| compound | symmetry | case | method | result |
|---|---|---|---|---|
| Sc5Co4Ga | P4/mmm | (110) surface, 4.4 Å film | DFT-r2SCAN | mean distance to the nearest neighbour 2.547 Å; distance between the film's outermost nuclei 2.630 Å; shortest distance between two atoms 2.474 Å |
| ScHf3Pt2 | - | (110) film, about 8 Å thick (on the ordered crystal's own axes), with Y for the outermost Sc | DFT-PBEsol | mean distance to the nearest neighbour 2.650 Å; height between the outermost atoms 7.455 Å; distance from a replaced site to the nearest atom of the rest of the film 2.844 Å |
| MgLaCu2 | - | (10-10) film, about 8 Å thick, with Ag for the outermost Cu | DFT-PBEsol | mean distance to the nearest neighbour 2.764 Å; height between the outermost atoms 6.650 Å; distance from a replaced site to the nearest atom of the rest of the film 2.715 Å |
| FeNb8 | No. 69 | (001) slab, 6.8 Å thick film | DFT-PBEsol | mean distance to the nearest neighbour 2.693 Å; distance between the film's outermost nuclei 4.460 Å; shortest distance between two atoms 2.679 Å |
| copper sesquioxide | No. 43 | (010) slab, 5.9 Å thick film | DFT-HSE06 | mean distance to the nearest neighbour 1.765 Å; distance between the film's outermost nuclei 4.712 Å; shortest distance between two atoms 1.740 Å |
| CoHfSi | No. 129 | (100) slab, 5.5 Å thick film | DFT-r2SCAN | mean distance to the nearest neighbour 2.408 Å; distance between the film's outermost nuclei 3.839 Å; shortest distance between two atoms 2.234 Å |
| RuMnLaP2 | No. 119 | (100) slab, 10.0 Å thick film | DFT-PBEsol | mean distance to the nearest neighbour 2.396 Å; distance between the film's outermost nuclei 8.305 Å; shortest distance between two atoms 2.200 Å |
| Cd3STe2 | No. 44 | (010) slab, 13.3 Å thick film | DFT-HSE06 | mean distance to the nearest neighbour 2.633 Å; distance between the film's outermost nuclei 11.61 Å; shortest distance between two atoms 2.507 Å |
| Ir2LaMg4 | No. 136 | (100) slab, 8.4 Å thick film | DFT-r2SCAN | mean distance to the nearest neighbour 2.661 Å; distance between the film's outermost nuclei 7.284 Å; shortest distance between two atoms 2.557 Å |
| bismuth pyrotitanate | No. 12 | (110) slab, 16.7 Å thick film | DFT-HSE06 | mean distance to the nearest neighbour 1.861 Å; distance between the film's outermost nuclei 15.99 Å; shortest distance between two atoms 1.725 Å |
| Sc5IrPt4 | P4/mmm | (110) surface, 9.3 Å film | DFT-r2SCAN | mean distance to the nearest neighbour 2.725 Å; distance between the film's outermost nuclei 7.033 Å; shortest distance between two atoms 2.607 Å |
| AlB2-type yttrium diboride | - | (10-11) slab, 11.4 Å thick film | DFT-r2SCAN | mean distance to the nearest neighbour 2.102 Å; distance between the film's outermost nuclei 9.395 Å; shortest distance between two atoms 1.806 Å |
| L21 Ru2TiGe | - | (110) slab, 6.4 Å thick film | DFT-r2SCAN | mean distance to the nearest neighbour 2.544 Å; distance between the film's outermost nuclei 4.476 Å; shortest distance between two atoms 2.494 Å |
| Au6NiPd | No. 139 | (100) slab, 8.1 Å thick film | DFT-PBEsol | mean distance to the nearest neighbour 2.711 Å; distance between the film's outermost nuclei 6.090 Å; shortest distance between two atoms 2.579 Å |
| tantalum(IV) selenide | No. 64 | 2D slab, number of layers: 3 | rVV10 | mean distance to the nearest neighbour 2.633 Å; height between the outermost atoms 16.38 Å; mean spacing of the layers 6.495 Å |
| Sc4Y | No. 87 | (110) slab, 10.4 Å thick film | DFT-r2SCAN | mean distance to the nearest neighbour 3.170 Å; distance between the film's outermost nuclei 9.203 Å; shortest distance between two atoms 3.120 Å |